Calculated properties

At the DFT-PBEsol level, CoHfSi4 (#38) (remark: doubtful: it includes the strain energy of another functional's geometry) shows a ΔEf of -0.38 eV/atom.